With transition-state theory on r²SCAN+rVV10 (no better than guessing on published processes), we obtain for the initial uptake of (cyclopentadienyl)trimethoxohafnium with no inhibitor on pristine Cu(111) compared to a-HfO2 with a surface OH density of 6.7 per nm² (precursor pressure of 10 Pa) (remark: this method missed its lab check on sticking probabilities; first steps on ideal surfaces, not a film's selectivity; one patch of a glass that a learned potential made; this approach missed its lab check on selectivity; uptake on HfO2 may be too high) a log10 of the relative uptake rate on Cu(111) versus HfO2 at 150 °C of -1.2.